Simulation summary

| formula | case | method | remark | quadrupole coupling C_Q of ¹⁷O [MHz] |
|---|---|---|---|---|
| amorphous InGaZnO4 of low density (5.24 g/cm³) | O atom (bonded to 1 In, 1 Ga and 1 Zn at 1.80 to 2.11 Å), defect-free, quenched sample 4 | r2SCAN with semicore states | such values missed their lab check; a learned potential made the glass | 4.72 |